Simulation summary

crystal; space group; system; functional; remark; result; lab value
TiZr₆C₇; R3̄m, #166; Nᵢ⁰, supercell of 42 atoms; r²SCAN; -; max. displacement of host atoms 0.494 Å; -
Pd7GaAs2; I4/mmm; neutral As vacancy, 30-atom cell; MS1; -; DOS near EF (about ±0.4 eV) 0.389 states/eV per atom; -
Sn₃RhLa; I4mm, #107; (100) surface plane, 4.7 Å slab; GGA-PBEsol; doubtful; DOS near EF (about ±0.2 eV) 0.804 states/eV per atom; -
CaPbHf2O6; Imm2; neutral O vacancy (site 1 of 3), 40-atom cell, from the pure elements; BLYP; doubtful: it includes the strain energy of another functional's geometry; ΔEf 6.4 eV; -
VAsTe; Immm, #71; -; r²SCAN; -; total magnetic moment per atom 0.3 μB/atom; -
Ir6InAl; P4/mmm; neutral Al-on-Ir antisite (next to 4 Al and 8 Ir), 32-atom cell; HISS; -; DOS near EF (about ±0.4 eV) 0.628 states/eV per atom; -
Fr₂SiCl₆; Fm3̄m, #225; V_Cl⁰, supercell of 36 atoms; r²SCAN; -; "theoretical widest band gap in the vicinity of the Fermi level 2.374 eV; theoretical energy of the lowest unoccupied state relative to the highest occupied state 1.189 eV"; -
AlV₃N; Cmcm, #63; -; HISS; -; theoretical electronic band gap 0.0 eV; -
Ti₆N₂O; P3̄1m, #162; Bi_Ti, with 5.56% bismuth; SG4; -; DOS near EF (about ±0.4 eV) 0.662 states/eV per atom; -
NiBaO₂; P3₁21, #152; -; rigid-ion Morse (force field); -; bulk modulus B0 74 GPa; -
Cu₃Pt₂Ag₃; C2/m, #12; -; PET-OMat-S (machine-learned potential); -; bulk modulus B0 139 GPa; -
Ruddlesden-Popper Sr3Fe2O6; I4/mmm; -; MS-PBEl; not the ground state; "DOS near EF (about ±0.4 eV) 0.207 states/eV per atom; degree of spin polarisation around EF -56.90 %; maximum local spin moment 3.800 Bohr magnetons"; -
Cr₃Mo₅N₈; Pmm2, #25; Cᵢ⁰, 32 atoms per supercell, pure elements as reference; PET-OMat-S (machine-learned potential); -; ΔEf 2.7 eV; -
Cu2TiSeTe2; Cmc21; -; r²SCAN; -; formation energy -0.5 eV atom⁻¹; -
Ti3ZnN; P63/mmc; neutral N-on-Zn antisite, 30-atom cell; optPBE-vdW; -; DOS near EF (about ±0.4 eV) 0.609 states/eV per atom; -
Hf3TaNi2; Fmm2; neutral Ni-on-Hf antisite (next to 7 Hf, 4 Ni and 4 Ta), 36-atom cell, from the pure elements; r²SCAN; -; ΔEf 0.2 eV; -
cubic GaP; -; -; DSH+SOC; -; "theoretical widest band gap in the vicinity of the Fermi level 2.321 eV; theoretical energy of the lowest unoccupied state relative to the highest occupied state 2.321 eV"; band gap 2.25 eV (zincblende, indirect)
Sc₃Y₄; I4/mmm, #139; -; GGA-PBEsol; -; "c33 61.25 GPa; c44 34.58 GPa; Poisson's ratio from the Hill-averaged bulk and shear moduli 0.282; polycrystalline longitudinal sound velocity 4.284 km/s; polycrystalline transverse sound velocity 2.360 km/s; θD from the mean sound velocity 259.0 K"; -
In₂Au₅Ag; C2, #5; -; GGA-PBEsol; -; formation energy -0.1 eV atom⁻¹; -
SnGe₃S₂Se₂; R3m, #160; (112̄0) surface plane, 7.8 Å slab; GGA-PBEsol; -; ionization potential (IP) 4.8 eV; -
BeCs₄As₂; R3̄m, #166; -; LDA; -; effective mass of electrons 0.29 m0; -
ZnFrAs; P6̄m2, #187; Ga_Zn, substituted fraction x = 1/12; r²SCAN; -; ΔE_sub 0.7 eV; -
NiYGe₂; Cmcm, #63; (001) surface plane, 4.1 Å slab; HSE03; -; theoretical electronic band gap 0.0 eV; -
NaRbSe; P4/nmm, #129; -; GGA-PBEsol; -; "directional harmonic mean hole mass ⟨1/mh*⟩⁻¹ 1.115 m0; GH 11.29 GPa; Hill-averaged Young's modulus 28.77 GPa; c11 39.46 GPa; c12 7.25 GPa"; -
Sc₆Mg₃O; R3̄m, #166; -; v2-sregTM; -; DOS near EF (about ±0.4 eV) 1.295 states/eV per atom; -
SnIrZr; P6̄2c, #190; Ga_Sn, substituted fraction x = 1/12; r2SCAN-L; doubtful: it includes the strain energy of another functional's geometry; ΔE_sub -0.3 eV; -
Al₄AgCo₂; R3̄m, #166; (112̄0) surface plane, 7.0 Å slab; GGA-PBEsol; -; theoretical electronic band gap 0.0 eV; -
SnAgFrCl₅F; P1, #1; -; HISS; -; theoretical electronic band gap 4.5 eV; -
ordered GaAs₀.₂₅Sb₀.₇₅; Cm, #8; -; HSE; -; "theoretical widest band gap in the vicinity of the Fermi level 0.676 eV; theoretical energy of the lowest unoccupied state relative to the highest occupied state 0.676 eV"; GaAs0.25Sb0.75 (alloy, F-43m): band gap 0.68 eV (polycrystal, 300 K, optical)
GaFeCr₂N; P4/mmm, #123; Fe_Ga⁰, supercell of 30 atoms; HSE; -; "total spin magnetic moment of the cell 54.46 Bohr magnetons; maximum local spin moment 3.136 Bohr magnetons"; -
CaBa₈; I4/mmm, #139; (100) surface plane, 6.4 Å slab; HSE12s; doubtful: it includes the strain energy of another functional's geometry; surface formation energy 0.4 J m⁻²; -
β-HgS; F-43m; As substituting for Hg, 1 in 27; PET-OMat-S (machine-learned potential); -; ΔE_sub 0.8 eV; -